Computed values

* AsMgRu in No. 62, substitutional Sn impurity at the As site (Sn_{As}), substitution level 1/8: r2SCAN-L density of states within about 0.4 eV of the Fermi level 0.430 states/eV per atom
* Ca3LaNi8 in No. 160: TM density of states within about 0.4 eV of the Fermi level 0.803 states/eV per atom
* Nb3Sb in Pm-3n, neutral Sb vacancy, 32-atom cell: DFT-PBEsol density of states within about 0.4 eV of the Fermi level 0.968 states/eV per atom
* zirconium monosulfide in No. 129, substitutional Na impurity at the Zr site (Na_{Zr}), substitution level 1/16: DFT-HSE06 density of states within about 0.4 eV of the Fermi level 0.428 states/eV per atom
* Ag5IrSc6 in No. 71, neutral vacancy on the Ag sublattice (V_{Ag}) (site 2 of 3), 24-atom supercell: HISS density of states within about 0.4 eV of the Fermi level 0.538 states/eV per atom
* Ir5Ta3 in No. 65, substitutional Ni impurity at the Ir site (Ni_{Ir}) (site 1 of 3), substitution level 1/20: DFT-PBEsol density of states within about 0.4 eV of the Fermi level 0.710 states/eV per atom
* Pd7Ni in Fm-3m, Ag substituting for Ni, 1 in 4: DFT-r2SCAN density of states within about 0.4 eV of the Fermi level 1.195 states/eV per atom, spin polarisation near the Fermi level -43.58 %, largest spin moment on one atom 1.111 μB
* AsAuC2Ti4 in No. 187, neutral vacancy on the C sublattice (V_{C}), 32-atom supercell: DFT-HSE06 density of states within about 0.4 eV of the Fermi level 0.505 states/eV per atom
* AsLa8Si5 in No. 82, neutral vacancy on the Si sublattice (V_{Si}) (site 1 of 2), 28-atom supercell: DFT-PBEsol density of states within about 0.4 eV of the Fermi level 0.811 states/eV per atom
* InPt7 in No. 225, substitutional Pb impurity at the In site (Pb_{In}), substitution level 1/4: DFT-PBEsol density of states within about 0.4 eV of the Fermi level 1.016 states/eV per atom
* AgAl4Cu3La2 in No. 115, neutral La-on-Al antisite (La_{Al}) (site 1 of 3), 30-atom supercell: DFT-HSE06 density of states within about 0.4 eV of the Fermi level 0.488 states/eV per atom
* C7Nb4Ta3 in No. 166, substitutional P impurity at the C site (P_{C}) (site 2 of 4), doped with 4.76% phosphorus: DFT-HSE06 density of states within about 0.4 eV of the Fermi level 0.281 states/eV per atom